First-principles data

HSE06 predicts that trigonal Cs1 K1 O6 Rb2 Te2 in P321 has a calculated band gap of 4.7 eV. r²SCAN gives Pt12Cu3Ga in P4/mmm a Drude plasma energy ħΩ_p of 4.94 eV, a Fermi-surface rms average of vF of 4.01 ×10⁵ m/s, a resistivity–mean free path product (ρλ) of 9.12 ×10⁻¹⁶ Ω m², a smallest principal plasma frequency of 4.74 eV, a Drude plasma energy (maximum over directions) of 5.04 eV and a ρλ product along the best axis of 8.60 ×10⁻¹⁶ Ω m². r2SCAN+U gives MnPaPu2O8 in Cmm2 a nearest-neighbour Pu–O distance of 2.11 Å, a nearest-neighbour Pa–O distance of 2.15 Å and a nearest-neighbour Mn–O distance of 2.20 Å. r²SCAN predicts that tetragonal Fe1 La1 P2 in P4/nmm has a DOS at EF of 0.45 per eV per atom.